At the r2SCAN+rVV10 level, the ligand transfer F* + AlCl(CH3)2 → Cl* + AlF(CH3)2, which hands Cl to a top Sc atom (originally bonded to 5 F; already with 2 Cl in place of as many F) on 5-coordinated surface site of ScF3 (100) (1.62 nm² cell) (remark: other bonds change too) shows a Bader charge of the reacting Sc atom at the transition state of 2.21 e, a Bader charge of the reacting F atom at the transition state of -0.85 e, a Bader charge of the reacting Al atom at the transition state of 2.44 e and a Bader charge of the reacting Cl atom at the transition state of -0.74 e.